adsorbate-free Ru (0001) facet, surface Ru atom (bonded to 9 Ru, and to 2 C of the adsorbate; 0.1 Å above the adsorbate-free surface's top heavy atom) beside reacted Ru(EtCp)2 (rearranged), adsorbate coverage of 0.99 per nm² by r²SCAN+rVV10 (remark: other products may be lower) => lower end of the Ru–Ru bond-length range 2.61 Å, upper end of the Ru–Ru bond-length range 2.78 Å, closest Ru–C contact distance to the adsorbate 2.26 Å, maximum bond length r_max(Ru–C_ads) 2.30 Å